Computed values

crystal, space group, theory, remark, E_form [eV atom⁻¹], experiment
IrTi₇, Pm-3, optB88-vdW, doubtful: it includes the strain energy of another functional's geometry, -0.2, -
Au₂TaTi₅, P-4m2, PET-OMat-S (machine-learned potential), -, -0.3, -
CsIO₆Sn, P312, SevenNet-0 (machine-learned potential), -, -1.1, -
Ca2Al2S2Se3, P-3m1, r2SCAN meta-GGA, doubtful: it includes the strain energy of another functional's geometry, -1.6, -
In4N2PBi, P3m1, HSE06 hybrid DFT, -, 0.2, -
CuLuSn, P6₃/mmc, vdW-DF-cx, doubtful: it includes the strain energy of another functional's geometry, -0.5, -
AlGeZn₃, P6₃mc, PET-OMat-S (machine-learned potential), -, 0.1, -
MoN₂Si, P3m1, GGA-PBEsol, -, -0.7, -
HfSi, Fm-3m, vdW-DF3-opt2, doubtful: it includes the strain energy of another functional's geometry, -0.6, "HfSi (Pnma): formation enthalpy -34 kcal/mol (298 K, listed as formation energy)"
I₆Na₂Pt, R-3, PET-OMat-S+D3(BJ) (machine-learned potential), -, -0.9, -
Cu₂Mo, I4/mmm, r2SCAN meta-GGA, -, 0.2, -
InSbSeTe₂, C2/m, optB88-vdW, doubtful: it includes the strain energy of another functional's geometry, -0.3, -
F₆InMg, Fm-3m, HSE06 hybrid DFT, -, -2.4, -
Ba₂O₇V₂, C2/m, vdW-DF2, -, -3.2, -
Ba2Se3, Cmc21, WC, -, -1.6, -
CaMgSe₂, P4/mmm, PET-OMAD-S+D3(BJ) (machine-learned potential), -, -1.7, -
CuIn2, Fm-3m, BEEF-vdW, -, 0.0, -
RbScTe₂, R-3m, GGA-PBEsol, -, -1.2, -
YIn3Sc4Te4, I4mm, TM, -, -0.5, -
CaMnP₂V, I-4m2, HSE06 hybrid DFT, doubtful: it includes the strain energy of another functional's geometry, -0.8, -
Ir₇Nb, Fm-3m, r2SCAN meta-GGA, -, -0.3, -
Al₂CaSe₆Zn₂, P1, GGA-PBEsol, -, -0.9, -
BaS₂, Immm, PBEsol+D3(BJ), doubtful: it includes the strain energy of another functional's geometry, -1.6, -
TaWZr2C4, P2/m, PET-OMat-S (machine-learned potential), -, -0.6, -
InGa3NAs3, Amm2, DFT-LDA, doubtful: it includes the strain energy of another functional's geometry, -0.1, -
BrMgSbSe₂, C2/m, GGA-PBEsol, -, -0.9, -
Cd2Mg2ZnSe5, R3m, PET-MAD-S 1.6 (machine-learned potential), -, -1.1, -
Pt4Pd6LiAg, I4/mmm, r2SCAN meta-GGA, -, -0.1, -
As₄OSSe₄, Cm, rVV10, -, -0.3, -
AlKO₄Si, I-4, PBEsol+D3(BJ), -, -2.8, K2Al2Si2O8 (phase not stated): formation enthalpy -1013.4 kcal/mol (298 K)
AlPtRuTi, F-43m, MS2, -, -0.9, -
As₂H₃Li₃, Pm, PET-OMat-S (machine-learned potential), -, -0.3, -